Within r2SCAN, LuMn<sub>5</sub>Sb<sub>6</sub> (R-3) is found to have a density of 7.00 g/cm³, an energy above competing phases of 68 meV/atom, a cohesive energy of 3.31 eV/atom and a states at Fermi level of 0.36 per eV per atom.
RbPF<sub>6</sub> (Pnnm) was studied in PBE, where its density equals 2.88 g/cm³, its energy above competing phases equals -183 meV/atom and its cohesive energy equals 4.18 eV/atom.
PbVO3 (P4mm) was studied in r2SCAN, where its density equals 7.44 g/cm³, its energy above competing phases equals 25 meV/atom and its cohesive energy equals 5.33 eV/atom.
Ba(OH)2·H2O (Pmc21) was studied in r2SCAN+rVV10, where its density equals 3.96 g/cm³, its energy above competing phases equals 2 meV/atom and its cohesive energy equals 4.17 eV/atom. Experimentally, Ba(OH)2(H2O) (phase not stated) has a density of 3.743 g/cm³ (298 K).
Within r2SCAN, NaNO2 (Imm2) is found to have a density of 2.21 g/cm³, an energy above competing phases of 29 meV/atom and a cohesive energy of 3.82 eV/atom. In the lab, it shows a density of 2.1 g/cm³ (300 K).
Within PBE+U, La3Mn2Fe3O12 (R3) is found to have a density of 6.16 g/cm³.
Within r2SCAN, CaMnAs2 (P4/nmm) is found to have a density of 4.83 g/cm³, an energy above competing phases of 24 meV/atom, a cohesive energy of 3.64 eV/atom and a states at Fermi level of 0.16 per eV per atom.
KNbS<sub>2</sub> (P6<sub>3</sub>/mmc) was studied in r2SCAN, where its density equals 4.03 g/cm³ and its energy above competing phases equals -3 meV/atom.
LaOsAs (P4/nmm) (without spin polarization) was studied in PBE, where its density equals 10.03 g/cm³, its cohesive energy equals 5.78 eV/atom and its states at Fermi level equals 0.27 per eV per atom.
VMnGe<sub>2</sub> (P2<sub>1</sub>) was studied in r2SCAN, where its density equals 7.22 g/cm³, its energy above competing phases equals 80 meV/atom, its cohesive energy equals 4.08 eV/atom and its states at Fermi level equals 0.55 per eV per atom.
MnFeCoAs (I4<sub>1</sub>/amd) was studied in r2SCAN, where its density equals 7.44 g/cm³, its energy above competing phases equals 164 meV/atom, its cohesive energy equals 4.04 eV/atom and its states at Fermi level equals 0.47 per eV per atom.
Within r2SCAN, MnFe<sub>2</sub>Ir<sub>3</sub> (P-3m1) is found to have a density of 15.12 g/cm³, an energy above competing phases of 41 meV/atom, a cohesive energy of 5.90 eV/atom and a states at Fermi level of 0.32 per eV per atom.
Within r2SCAN+rVV10, CaBi<sub>3</sub>O<sub>4</sub>Br<sub>3</sub> (I4mm) is found to have a density of 7.35 g/cm³ and a cohesive energy of 4.00 eV/atom.
ordered Rb<sub>1.5</sub>K<sub>0.5</sub>AuSb (Pm) was studied in r2SCAN, where its density equals 5.24 g/cm³, its energy above competing phases equals 2 meV/atom and its cohesive energy equals 2.49 eV/atom.
Zn4CsSb3 (P4/mmm) was studied in r2SCAN, where its density equals 5.63 g/cm³, its energy above competing phases equals -2 meV/atom, its cohesive energy equals 2.02 eV/atom and its states at Fermi level equals 0.13 per eV per atom.
Within r2SCAN+rVV10, Bi<sub>2</sub>O<sub>2</sub>S (P-3m1) is found to have a density of 8.76 g/cm³, an energy above competing phases of 48 meV/atom and a cohesive energy of 3.84 eV/atom.
WMo<sub>5</sub>BC<sub>3</sub> (Amm2) was studied in r2SCAN, where its density equals 10.29 g/cm³, its energy above competing phases equals 99 meV/atom, its cohesive energy equals 6.64 eV/atom and its states at Fermi level equals 0.39 per eV per atom.
Within r2SCAN, U<sub>3</sub>W<sub>2</sub>Co<sub>9</sub>B<sub>4</sub> (P6/mmm) is found to have a density of 12.64 g/cm³, a cohesive energy of 5.74 eV/atom and a states at Fermi level of 0.754 per eV per atom.
Sc6Ru2Ga (Immm) was studied in r2SCAN, where its density equals 4.89 g/cm³, its energy above competing phases equals 45 meV/atom, its cohesive energy equals 4.86 eV/atom and its states at Fermi level equals 0.76 per eV per atom.
Rb<sub>3</sub>Bi<sub>2</sub>Cl<sub>9</sub> (P321) was studied in r2SCAN+rVV10, where its density equals 3.67 g/cm³, its energy above competing phases equals 34 meV/atom and its cohesive energy equals 3.11 eV/atom.
CoPdF6 (R-3) was studied in r2SCAN, where its density equals 4.82 g/cm³, its energy above competing phases equals -15 meV/atom and its cohesive energy equals 3.58 eV/atom.
PaSe<sub>2</sub>Cl (P2<sub>1</sub>/m) was studied in optB86b-vdW, where its density equals 6.97 g/cm³ and its energy above competing phases equals 7 meV/atom.
MnNbBr6 (R-3) was studied in r2SCAN+U+rVV10, where its density equals 4.76 g/cm³ and its energy above competing phases equals 83 meV/atom.
CeNb<sub>6</sub>Ru<sub>3</sub> (C2/m) was studied in r2SCAN, where its density equals 9.51 g/cm³, its energy above competing phases equals 80 meV/atom, its cohesive energy equals 6.36 eV/atom and its states at Fermi level equals 0.67 per eV per atom.